Computed values

Task: estimate the hybrid DFT (HSE06) result for AlBiBa₂O₆ (Fm-3m).
Answer: computed least direct gap 1.29 eV

Q: What does hybrid DFT (HSE06) give for LiBiF6 (R-3)?
A: The computed least direct gap is 5.20 eV.

Q: What does DFT (PBEsol) give for NaTeF5 (Cm)?
A: The computed least direct gap is 5.63 eV.

Q: What does hybrid DFT (HSE06) give for cesium metatitanate (Cs₂TiO₃) (Cmcm)?
A: The computed least direct gap is 5.14 eV.